## the gas-phase dissociative ionization e⁻ + SiH(NH2) → SiH⁺ + NH2 + 2 e⁻
ωB97M-V//ωB97X-D3(BJ) results
remark: not checked against measurements
0 K thermochemical threshold energy: 12.31 eV

## O⁻ + WO⁺ ion-pair channel of gas-phase WO₂ under electron impact
r2SCAN-D4//ωB97X-D3(BJ) results
remark: not checked against measurements
0 K thermochemical threshold energy: 13.42 eV

## gas-phase ion-pair formation e⁻ + HfEt(NMe2)2 → Hf(NMe2)2⁺ + C2H5⁻ + e⁻
ωB97M-V//ωB97X-D3(BJ) results
remark: not checked against measurements
0 K thermochemical threshold energy: 8.77 eV

## F⁻ + GeBr₃⁺ ion-pair channel of gas-phase GeFBr₃ under electron impact
CCSD(T)//ωB97X-D3(BJ) results
remark: not checked against measurements
0 K thermochemical threshold energy: 9.77 eV